| formula | symmetry | case | theory | remark | result |
|---|---|---|---|---|---|
| Sn3Pt2S8Se2 | P3m1 | -0.5% uniaxial strain along [11-20] | PET-OMat-S+D3(BJ) (machine-learned potential) | - | strain energy E_s 0.174 meV/atom; stress along the uniaxial loading direction (positive for tension) -0.577 GPa |
| CuPt-type GaInP₂ | - | +2% (101̄0) biaxial strain | GFN1-xTB (tight binding) | - | strain energy E_s 7.619 meV/atom; ⟨σ_∥⟩ (tension positive) 2.487 GPa |
| RhRbCs₂Cl₆ | Fm3̄m, cubic | +3% [110]/[001] shear strain | PBEsol | - | strain energy E_s 0.260 meV/atom; shear stress component 0.089 GPa |
| PbCuAsO₄ | P1̄, triclinic | +0.75% (001) biaxial strain | PBEsol | doubtful: a label or description may not fit the structure that was computed | strain energy E_s 0.327 meV/atom; ⟨σ_∥⟩ (tension positive) 0.533 GPa |
| Sr2Sb2O2S3 | C2/m | +1.2% biaxial strain in the (001) plane | BEEF-vdW | - | strain energy E_s 1.861 meV/atom; ⟨σ_∥⟩ (tension positive) 1.148 GPa |
| zinc monoselenide | - | +3% uniaxial strain parallel to [110] | PBEsol | - | strain energy E_s 4.259 meV/atom; stress along the uniaxial loading direction (positive for tension) 2.237 GPa |
| GaInS₂Se | Cm, monoclinic | +1.5% (001) biaxial strain | PBEsol | - | strain energy E_s 2.020 meV/atom; ⟨σ_∥⟩ (tension positive) 0.871 GPa |
| CN | Pnnm, orthorhombic | +1% uniaxial strain parallel to [010] | r2SCAN | - | strain energy E_s 0.914 meV/atom; stress along the uniaxial loading direction (positive for tension) 4.724 GPa |
| CsAuMgTe2 | Cmme | -3% biaxial strain in the (010) plane | SevenNet-0 (machine-learned potential) | - | strain energy E_s 4.088 meV/atom; ⟨σ_∥⟩ (tension positive) -0.585 GPa |
| tungstenite (tungsten(IV) sulfide) | P6₃/mmc, hexagonal | +2% (0001) biaxial strain | PET-OMAD-S+D3(BJ) (machine-learned potential) | - | strain energy E_s 12.88 meV/atom; ⟨σ_∥⟩ (tension positive) 6.030 GPa |
| MgPbSn4Se6 | P2/m | +1.2% shear strain between [001] and [010] | PBEsol | - | strain energy E_s 0.498 meV/atom; shear stress component 0.515 GPa |
| Ca₄PCl₅ | C2/m, monoclinic | +1% uniaxial strain parallel to [100] | PBEsol | - | strain energy E_s 0.523 meV/atom; stress along the uniaxial loading direction (positive for tension) 0.618 GPa |
| Al₂GaPAs₂ | I4̄m2, tetragonal | +3.6% (001) biaxial strain | r2SCAN | - | strain energy E_s 21.09 meV/atom; ⟨σ_∥⟩ (tension positive) 4.134 GPa |
| rhombohedral barium metatitanate | - | +2.25% uniaxial strain parallel to [112̄0] | PBEsol | - | strain energy E_s 3.123 meV/atom; stress along the uniaxial loading direction (positive for tension) 3.757 GPa |
| orthorhombic caesium lead bromide | - | +0.8% uniaxial strain parallel to [010] | PET-MAD-S 1.6 (machine-learned potential) | - | strain energy E_s 0.145 meV/atom; stress along the uniaxial loading direction (positive for tension) 0.153 GPa |
| Al₃AsSb₂ | P3m1, trigonal | -0.8% (0001) biaxial strain | PBEsol | - | strain energy E_s 1.402 meV/atom; ⟨σ_∥⟩ (tension positive) -1.012 GPa |
| W2MoS6 | Cm | +2.4% biaxial strain in the (001) plane | r2SCAN+D3(BJ) | - | strain energy E_s 8.995 meV/atom; ⟨σ_∥⟩ (tension positive) 3.147 GPa |
| Ga₃P₂As | P3m1, trigonal | -1.5% (0001) biaxial strain | PBEsol | - | strain energy E_s 6.128 meV/atom; ⟨σ_∥⟩ (tension positive) -2.929 GPa |
| SnPbGe2Si8 | P1 | +2.4% biaxial strain in the (010) plane, other dimensions held | LDA | - | strain energy E_s 14.80 meV/atom; ⟨σ_∥⟩ (tension positive) 4.261 GPa |
| W3SiGe5 | C2 | +3.6% shear strain between [001] and [010] | HISS+SOC | - | strain energy E_s 7.137 meV/atom; shear stress component 4.501 GPa |
| L12 TiAl3 | Pm-3m | +1% uniaxial strain along [110], other dimensions held | PET-OMAD-S (machine-learned potential) | - | strain energy E_s 0.908 meV/atom; stress along the uniaxial loading direction (positive for tension) 1.822 GPa |
| Hf2SnS4Se2 | P-3m1 | +5.4% shear strain between [0001] and [1-100] | SCAN+rVV10 | - | strain energy E_s 1.369 meV/atom; shear stress component 0.423 GPa |
| Ba3Sb2O8 | R-3m | +1.2% biaxial strain in the (0001) plane | PBEsol+D3 | - | strain energy E_s 1.737 meV/atom; ⟨σ_∥⟩ (tension positive) 1.311 GPa |
| CuRb₃I₂ | Immm, orthorhombic | under biaxial strain of +1.5% in the (001) plane, other dimensions fixed | LDA+U | - | strain energy E_s 1.706 meV/atom; ⟨σ_∥⟩ (tension positive) 0.409 GPa |